Simulation summary

## Si3N4 on polar-face Al0.25Ga0.75N, N atom (bonded to 3 Si at 1.71 to 1.77 Å; 5.1 Å from the defect's centre; 3.9 Å into the amorphous Si3N4 from the interface at the metal face (0001) of Al0.25Ga0.75N) at an N vacancy (charge +1; 1.2 Å into the amorphous Si3N4 from the interface at the metal face (0001) of Al0.25Ga0.75N) in a stack
HSE06 ΔSCF results
remark: atoms' shifts narrowly missed their lab check; one small model of the interface
N 1s binding energy shift with respect to the same atom without the defect: 0.32 eV

## baddeleyite (ZrO2), N-for-O substitution neighboring a Ga-for-Zr substitution (NO–GaZr), charge +2, on the O site with 3 Zr at 2.05 to 2.16 Å, atom: N with 2 O at 1.42 to 1.46 Å, 1 Ga at 1.91 Å and 1 Zr at 2.43 Å, part of the defect
PBEsol ΔSCF on r2SCAN geometries results
remark: such values missed their lab check
N 1s core-level binding energy shift relative to substitutional N on the O site in charge state -1: 5.87 eV